Task: estimate the harmonic transition-state theory on optB88-vdW//rev-vdW-DF2 result for the reaction Hf(CH3)(NH2)Cp2* → Hf(NH2)Cp2* + CH3* on Hf/N-terminated HfN(100) (remark: the same calculation in rev-vdW-DF2 missed its lab check on barriers).
Answer: log10 of the forward rate constant in s⁻¹ (200 °C) 7.2, log10 of the forward rate constant in s⁻¹ (300 °C) 8.2, log10 of the forward rate constant in s⁻¹ (400 °C) 9.0 and log10 of the backward rate constant in s⁻¹ (300 °C, per site at unit coverages) 2.9

Q: What does harmonic transition-state theory on optB88-vdW//rev-vdW-DF2 give for the elementary step C2H6* → 2CH3* on RuAl(110) (Al/Ru-terminated) (remark: the same calculation in rev-vdW-DF2 missed its lab check on barriers; only an estimate, as no saddle converged)?
A: The log10 of the forward rate constant in s⁻¹ (200 °C) is -11.5, the log10 of the forward rate constant in s⁻¹ (300 °C) is -7.4, the log10 of the forward rate constant in s⁻¹ (400 °C) is -4.5, the log10 of the backward rate constant in s⁻¹ (300 °C, per site at unit coverages) is -4.5 and the log10 of the reaction probability per collision from the gas (300 °C) is -18.8.

Q: What does harmonic transition-state theory on r2SCAN+rVV10//rev-vdW-DF2 give for the reaction Cu(acac)2* → Cu(acac)* + acac* on Al-terminated θ-CuAl2(001) precovered with 2.7 CH3CH(CH2)CH3 per nm² (1.83 nm² cell, acac: acetylacetonate) (remark: the same calculation in rev-vdW-DF2 missed its lab check on clean surfaces' barriers; the surface itself rearranges; the layer rearranges into a higher form than its reference, and a lower one may exist; it may split as it lands; the search may have missed a lower arrangement of the layer; may be too fast, as any rise to the separated fragments isn't counted)?
A: The log10 of the forward rate constant in s⁻¹ (200 °C) is 7.7, the log10 of the forward rate constant in s⁻¹ (300 °C) is 8.6 and the log10 of the forward rate constant in s⁻¹ (400 °C) is 9.2.

Q: What does harmonic transition-state theory on r2SCAN+rVV10//rev-vdW-DF2 give for the decomposition of surface-bound CH3CH(CH3)OH to surface-bound CH3CH(CH3)O and H on Ir(111) with 2.9 coadsorbed CH2CHCH2 per nm² (1.03 nm² cell) (remark: the same calculation in rev-vdW-DF2 missed its lab check on clean surfaces' barriers; the layer rearranges into a higher form than its reference, and a lower one may exist; may be too fast, as any rise to the separated fragments isn't counted)?
A: The log10 of the forward rate constant in s⁻¹ (200 °C) is 8.5, the log10 of the forward rate constant in s⁻¹ (300 °C) is 9.2 and the log10 of the forward rate constant in s⁻¹ (400 °C) is 9.7.